## monoclinic vanadium tungsten oxide V$_2$WO$_8$ in Cm, monoclinic, vanadium-on-tungsten antisite defect
r2SCAN with HSE06 band edges results
number of unpaired electrons (q = +2): 1
number of unpaired electrons (q = +1): 0.00
number of unpaired electrons (q = -1): 0.00

## rhombohedral calcium orthoborate (Ca$_3$(BO$_3$)$_2$) in R$\bar{3}$c, rhombohedral, Li$_{Ca}$ defect
r2SCAN with HSE06 band edges results
remark: further charges may be stable
number of unpaired electrons (q = 0): 1
number of unpaired electrons (q = -1): 0.00

## orthorhombic potassium sodium telluride KNaTe in Pnma, orthorhombic, Mg$_{Na}$ defect
r2SCAN+rVV10 with HSE06 band edges results
remark: further charges may be stable
number of unpaired electrons (q = +1): 0.00
number of unpaired electrons (q = 0): 1

## tetragonal silver bismuth chromium oxide AgBiCr$_2$O$_8$ in I$\bar{4}$, tetragonal, N$_{O}$ defect, Wyckoff site 8g, x = 0.13, y = 0.74, z = 0.83
r2SCAN with HSE06 band edges results
remark: By its imaginary polar vibration the perfect crystal would distort at 0 K, and these numbers are for the undistorted form
number of unpaired electrons (q = +3): 0.00
number of unpaired electrons (q = +2): 1
number of unpaired electrons (q = +1): 0.00
number of unpaired electrons (q = -1): 0.00

## NbS4 in C2/c, Nb vacancy
r2SCAN+rVV10 with HSE06 band edges results
remark: further charges may be stable; From another starting structure this defect rearranged the whole cell, so a lower form exists, its energies are upper limits, and its levels may be wrong
number of unpaired electrons (q = 0): 1
number of unpaired electrons (q = -1): 2
number of unpaired electrons (q = -2): 1

## orthorhombic strontium yttrium sulfide SrY$_2$S$_4$ in Pnma, orthorhombic, Zr$_{Y}$ defect, Wyckoff 4c, x = 0.08, y = 0.25, z = 0.9
r2SCAN with HSE06 band edges results
remark: further charges may be stable
number of unpaired electrons (q = +1): 0.00
number of unpaired electrons (q = 0): 1

## β-La2WO6 in P212121, interstitial W
r2SCAN with HSE06 band edges results
remark: further charges may be stable
number of unpaired electrons (q = -1): 1

## triclinic yttrium hafnium oxide Y$_4$Hf$_3$O$_{12}$ in P$\bar{1}$, triclinic, Nb$_{Hf}$ defect, crystallographic site 2i, (x, y, z) = (0.49, 0.99, 0.75)
r2SCAN with HSE06 band edges results
remark: further charges may be stable
number of unpaired electrons (q = +1): 0.00
number of unpaired electrons (q = 0): 1
number of unpaired electrons (q = -1): 2
number of unpaired electrons (q = -3): 2

## orthorhombic hafnium tin oxide HfSnO$_4$ in Cmmm, orthorhombic, V$_{O}$ defect, crystallographic site 4i, (x, y, z) = (0, 0.31, 0)
r2SCAN with HSE06 band edges results
number of unpaired electrons (q = +2): 0.00
number of unpaired electrons (q = +1): 1
number of unpaired electrons (q = 0): 0.00
number of unpaired electrons (q = -1): 1

## CsMgH3 in R-3m, Cs vacancy, site 3a at 0 0 0
r2SCAN with HSE06 band edges results
remark: further charges may be stable
number of unpaired electrons (q = 0): 1
number of unpaired electrons (q = -1): 0.00

## BaSi2O5 in C2/c, P on Si's site, site 8f at 0.07 0.11 0.77
r2SCAN with HSE06 band edges results
number of unpaired electrons (q = +1): 0.00
number of unpaired electrons (q = 0): 1
number of unpaired electrons (q = -1): 0.00

## triclinic silver molybdenum oxide Ag$_6$Mo$_{10}$O$_{33}$ in P$\bar{1}$, triclinic, C$_{O}$ defect, crystallographic site 2i, (x, y, z) = (0.19, 0.18, 0.52)
r2SCAN with HSE06 band edges results
number of unpaired electrons (q = +2): 0.00
number of unpaired electrons (q = +1): 1
number of unpaired electrons (q = 0): 0.00
number of unpaired electrons (q = -2): 0.00

## tetragonal tungsten oxytetrabromide (WOBr$_4$) in I4, tetragonal, V$_{Br}$ defect
r2SCAN+rVV10 with HSE06 band edges results
remark: further charges may be stable
number of unpaired electrons (q = +1): 0.00
number of unpaired electrons (q = 0): 1

## zinc blende GeSi in F$\bar{4}$3m, cubic, In$_{Si}$ defect
r2SCAN with HSE06 band edges results
number of unpaired electrons (q = 0): 1
number of unpaired electrons (q = -1): 0.00

## In2Se2S in I41md, Se on In's site
r2SCAN+rVV10 with HSE06 band edges results
remark: further charges may be stable
number of unpaired electrons (q = +1): 0.00
number of unpaired electrons (q = 0): 1
number of unpaired electrons (q = -1): 0.00
number of unpaired electrons (q = -3): 0.00

## Ca2SnO4 in Pbam, O vacancy, site 4g at 0.23 0.05 0
r2SCAN with HSE06 band edges results
remark: further charges may be stable
number of unpaired electrons (q = +2): 0.00
number of unpaired electrons (q = +1): 1
number of unpaired electrons (q = 0): 0.00